Calculated properties

Formula; Space group; Case; Functional; Remark; Result
pristine AlN (10-10) facet; -; "surface Al atom (bonded to 3 N, and to O of the adsorbate; 0.1 Å above the adsorbate-free surface's top heavy atom) beside intact adsorbed acetylacetone (enol), coverage 1.08 per nm²"; r2SCAN on r2SCAN+rVV10 geometries; at best metastable, as a reacted form is lower; "Bader charge of Al (ground state) 2.43 e; Bader charge of Al (with the core hole, counting its charge) 2.75 e"
bare alpha-Al2O3 (0001); -; "surface Al atom (bonded to 3 O, and to Cl of the adsorbate; 0.4 Å above the adsorbate-free surface's top heavy atom; one of 3 alike) beside intact adsorbed ZrCl4, coverage 0.73 per nm²"; r2SCAN on r2SCAN+rVV10 geometries; -; "Bader charge of Al (ground state) 2.46 e; Bader charge of Al (with the core hole, counting its charge) 2.87 e"
rutile tin dioxide; P42/mnm, #136; complex of Sn-site Al and O-site F, charge 0, atom: Al with 5 O at 1.83 to 1.93 Å and 1 F at 2.25 Å, part of the defect; r2SCAN meta-GGA; -; Bader charge of Al (ground state) 2.52 e
clean Al(111) surface; -; "surface Al atom (bonded to 3 Al, and to 2 O of the adsorbate; 0.9 Å above the adsorbate-free surface's top heavy atom) beside the adsorbed product of the step MoO2Cl2 → MoOCl2* + O*, coverage 0.91 per nm²"; r2SCAN on r2SCAN+rVV10 geometries; the product may have lower forms; "Bader charge of Al (ground state) 1.49 e; Bader charge of Al (with the core hole, counting its charge) 0.89 e"
lone aluminum adatom on suspended monolayer 1H-MoS2 with one Mo and three of its coordinating S atoms missing, cut from the upper surface; -; where it lands from above; r2SCAN+rVV10; -; "Bader charge of Al 1.97 e; Hirshfeld moment of Al 0.05 μB; net spin moment 1 μB; shortest Al-S distance 2.22 Å; shortest Al-Mo distance 2.67 Å"
pristine RuAl (110) facet; -; "surface Al atom (bonded to 6 Ru and 2 Al, and to O of the adsorbate; 0.1 Å above the adsorbate-free surface's top heavy atom) beside intact adsorbed Ti(OMe)4, coverage 1.00 per nm²"; r2SCAN on r2SCAN+rVV10 geometries; -; "Bader charge of Al (ground state) 1.98 e; Bader charge of Al (with the core hole, counting its charge) 0.77 e"
pristine NiAl (110) facet; -; "surface Al atom (bonded to 6 Ni and 2 Al, and to Cl of the adsorbate; 0.2 Å above the adsorbate-free surface's top heavy atom; one of 2 alike) beside intact adsorbed AlMeCl2, coverage 1.08 per nm²"; r2SCAN on r2SCAN+rVV10 geometries; -; "Bader charge of Al (ground state) 1.72 e; Bader charge of Al (with the core hole, counting its charge) 0.27 e"